crystal, space group, system, method, remark, result
zircon-type O4SiZr, -, "defect pair of N at the O position and F at the O position, charge -1, spin 1/2, about Cs symmetry, nucleus: F with 1 Si at 1.67 Å and 2 Zr at 2.26 to 2.57 Å, part of the defect, 2.26 Å from the atom with the most spin", r²SCAN on HSE06 geometries, this charge is never the stable one, atomic spin population (Voronoi partitioning) 0.035 electrons
single copper adatom on the (111) surface of platinum with quarter-monolayer nitrogen coverage, -, -, transition-state theory on PBEsol with r²SCAN+rVV10's prefactor, not checked against measurements; the added element's arrangement is assumed, "surface-diffusion hop rate per path, lowest-barrier direction, 25 °C 8.2e+06 s⁻¹; surface-diffusion hop rate per path, lowest-barrier direction, 100 °C 1.1e+08 s⁻¹; surface-diffusion hop rate per path, lowest-barrier direction, 250 °C 2e+09 s⁻¹; surface-diffusion hop rate per path, lowest-barrier direction, 400 °C 9.9e+09 s⁻¹"
amorphous In-Ga oxide (In:Ga = 1:5), -, "Ga atom (bonded to 5 O; 3.65 Å from the defect) at an O vacancy with two H 3.9 and 4.1 Å away (charge 0; as two H on metals; the missing O was bonded to 3 Ga; the metals nearest to the vacant site are Ga at 2.1 Å, Ga at 2.1 Å, Ga at 2.8 Å, Ga at 2.9 Å and Ga at 2.9 Å)", r²SCAN, not checked against measurements; a learned potential made the glass; includes a lasting rearrangement of the glass; with the core hole its sign may differ, "Ga 1s binding energy shift without final-state effects, relative to the Ga average in the defect-free film -0.27 eV; initial-state ΔBE(Ga 1s) vs. the same atom without the defect -0.09 eV"
"Si(100)-(2×1) with two Cl atoms per dimer, one at each end", -, "O atom (bonded to 2 Si of the surface) of reacted SOCl2 (split into Cl2S (with no bond to the surface) and O (on Si)), adsorption density 0.85 nm⁻²", HSE06 ΔSCF on r²SCAN+rVV10 geometries, not checked against measurements; other products may be lower, ΔBE(O 1s) vs. O bonded to S in SOCl2(g) -2.07 eV
Si2Ti, "Fddd, orthorhombic", "V_Si–I complex, I with 5 Ti and 9 Si neighbors", r²SCAN+rVV10 on rescaled r²SCAN geometries, "not checked against measurements; the small cell strains the interstitial, raising its energy", "binding energy E_b between the vacancy and the I interstitial (zero-point vibrations omitted, positive if binding is favourable) 4.81 eV; vacancy trap binding energy for the iodine interstitial (attraction positive, r2SCAN ZPVE included) 4.81 eV"
pseudomorphic Si0.5Ge0.5 on Si(001), -, Ge atom (bonded to 2 Si at 2.40 to 2.65 Å and 2 Ge at 2.45 to 2.51 Å; 2.1 Å from the defect's centre; 4.6 Å into the Si0.5Ge0.5 from the interface) at a Ge vacancy (charge -2; 3.5 Å into the Si0.5Ge0.5 from the interface) in a stack, PBEsol ΔSCF on HSE06 geometries, atoms' shifts narrowly missed their lab check; one small model of the interface, Ge 2p chemical shift relative to the same atom in the absence of the defect -0.74 eV; Ge 2p initial-state shift referenced to the same atom without the defect -0.66 eV; final-state term of ΔE_B(Ge 2p) relative to the same atom in the defect-free model -0.08 eV
β-Si3N4(0001) with 6.0 NH2/nm² and 6.0 NH/nm², -, "band of the C-C stretch of CH3 bonded to C (mixed with the antisymmetric Si-N stretch of NH bonded to two Si; the higher in wavenumber of 2 such; one mode per cell) at the reacting site after the step Ru(dmbd)(CO)3 → Ru(dmbd)(CO)2* + CO (dmbd = 2,3-dimethylbutadiene), computational cell 1.5 nm² in area", GGA-PBEsol, not checked against measurements; the product may have lower forms, infrared band strength per cell for out-of-plane polarisation 1.7 km/mol
α-cristobalite SiO2(101) with 4.9 single silanols per nm², -, "surface O atom (bonded to Si, and to Si of the adsorbate; 0.3 Å below the adsorbate-free surface's top heavy atom) beside the adsorbed product of the step O-SiH3* + H2O2 → O-SiH2(OOH)* + H2 (earlier: SiH3(NiPr2) binds at O-H and loses NiPr2 as HNiPr2), coverage 0.61 per nm²", r²SCAN ΔSCF on r²SCAN+rVV10 geometries, "its lab check passed, but had no case like this; the product may have lower forms", "O 1s BE (vs. E_vac of the adsorbate-free surface, one-point calibration to experiment) 538.06 eV; O 1s binding energy shift relative to the substrate peak 0.08 eV; initial-state contribution to the O 1s core-level shift relative to the substrate peak 0.03 eV; final-state component of the O 1s CLS (referenced to the substrate line) 0.05 eV"
amorphous indium gallium oxide with an atomic In:Ga ratio of 1:1, -, "O atom (bonded to 2 In and 1 Ga; to 3 In and 1 Ga without the defect; 3.07 Å from the defect) at an O vacancy (charge +2; the missing O was bonded to 3 In and 1 Ga; nearest metals In at 2.0 Å, In at 2.1 Å, Ga at 2.3 Å, In at 2.5 Å and Ga at 3.3 Å)", r²SCAN, such values missed their lab check; a learned potential made the glass, nuclear quadrupole coupling constant C_Q of ¹⁷O 5.16 MHz; η (EFG) 0.49
bare Cu2O(111), -, "C atom (bonded to H and 2 C; one of 3 alike) of intact adsorbed pyridine, coverage 0.81 per nm²", r²SCAN ΔSCF on r²SCAN+rVV10 geometries, "not checked against measurements; another termination may be more stable; the surface is metastable, as it has a lower form; includes a rearrangement of the slab", "initial-state part of the C 1s shift (relative to C bonded to H and 2 C in gaseous pyridine, a mean over 3 such atoms) 1.58 eV"
bare wurtzite ZnO(10-10), -, "C atom (in C6H18N3Zr; bonded to 3 H and N; one of 6 alike) of the adsorbed product of the step Zr(NMe2)4 → Zr(NMe2)3* + NMe2*, coverage 0.75 per nm²", PBEsol ΔSCF on r²SCAN+rVV10 geometries, not checked against measurements; the product may have lower forms, "C 1s chemical shift relative to C bonded to 3 H and N in gaseous tetrakis(dimethylamido)zirconium, averaged over 8 such atoms 0.32 eV"
AsGa, -, "defect pair of H in an interstitial position and O at the As position, charge +2, Cs symmetry, local vibrational mode: the highest of 5, mainly a stretch of O-H", r²SCAN, -, anharmonic fundamental wavenumber without mode coupling 3408 cm⁻¹; anharmonic wavenumber of the first overtone 6606 cm⁻¹; anharmonic fundamental wavenumber with deuterium substituted for hydrogen 2521 cm⁻¹; hydrogen-to-deuterium ratio of anharmonic vibrational wavenumbers 1.352; anharmonic frequency shift relative to the harmonic value -5.4 %
wurtzite AlN, P63mc, "Hf on Al's site next to Mg on Al's site, charge -1, spin 1/2, about Cs symmetry, nucleus: N with 4 Al at 1.87 to 1.90 Å, 3.55 Å from the atom with the most spin", r²SCAN on HSE06 geometries, "the sign means little, as η is near 1", ¹⁴N nuclear quadrupole coupling constant 0.11 MHz
hydroxylated α-phase Al2O3(0001) slab with 5.1 on-top OH and 5.1 bridging OH per nm², -, "reaction O-H* + SiH(NMe2)3 → O-SiH(NMe2)2* + HNMe2 (first ligand exchange), slab model with a 1.37 nm² lateral cell", transition-state theory on HSE06-D3(BJ)//r²SCAN+rVV10, r2SCAN+rVV10 missed its lab check on barriers; a lower path may exist, "lg(k/s⁻¹), adsorbed state → TS, at 100 °C -0.3; lg(k/s⁻¹), adsorbed state → TS, at 200 °C 2.4; lg(k/s⁻¹), adsorbed state → TS, at 300 °C 4.1; lg(k/s⁻¹), adsorbed state → TS, at 400 °C 5.4"
"In-Ga-Zn oxide (amorphous, 5:1:3 metal atomic ratio)", -, "O atom (bonded to 2 In and 1 Ga; 3.53 Å from the defect) at an O vacancy holding one H (charge -1; as H on metal; the missing O was bonded to 4 In; nearest metals In at 1.8 Å, In at 1.9 Å, In at 2.1 Å, In at 2.8 Å and Ga at 3.7 Å)", r²SCAN, "such values missed their lab check; a learned potential made the glass; it may ionize in a larger cell; metals trap two of the electrons, and in HSE06 such forms are almost never as stable as charge +1", nuclear quadrupole coupling constant C_Q of ¹⁷O 4.46 MHz; η (EFG) 0.38
GeSe2 glass, -, "one triplet O2 molecule, in the limiting constriction of one cell, whose centre lies 2.46 Å from the nearest atom of the undistorted network, shortest contact 2.88 Å for O···Se", r²SCAN+rVV10, "not checked against measurements; a learned potential made the glass; the search can miss sites where the gas takes an electron or reacts; the top is approximate, as no saddle converged", "overall permeation barrier along the optimal minimum-energy path (MEP) through the glass, referenced to the isolated gas species 0.33 eV; E_a for diffusion (highest transition state on the easiest route through the glass vs. the most stable site) 0.59 eV; zero-point energy correction to the permeation barrier 0.03 eV"